Compound & Space group & Case & Theory & Remark & Result \\
\hline
HfSb₂ (hafnium diantimonide) & P4/nmm & +6.75% shear deformation between [110] and [001] & optB88-vdW & - & DOS within ~0.2 eV of E_F 0.346 states/eV per atom; strain energy 9.305 meV per atom; shear stress σ_s 1.884 GPa \\
RbHS (rubidium hydrosulfide) & P2₁/m & using the CsHS cell parameters & r²SCAN & - & min. optical phonon freq. at Γ (imag. as negative) 39.54 cm⁻¹; mean clamped-ion dielectric constant 2.457; orientationally averaged refractive index in the long-wavelength limit 1.567 \\
InBSb₂ & P4̄m2 & uniaxially strained by +1.6% along [001], zero transverse strain & GGA-PBEsol & doubtful & 300 K lattice-scattering resistivity in the basal plane 71.08 μΩ·cm; e-ph resistivity at 300 K (I ∥ c) 79.44 μΩ·cm; dimensionless electron–phonon coupling λ_el-ph 0.180; electronic mean free path at T = 300 K 11.87 nm \\
Au₅Cr & Cmmm & ε_biax = -2.25% in the (001) plane & PBEsol+SOC & - & net spin moment 0.00 μB per atom \\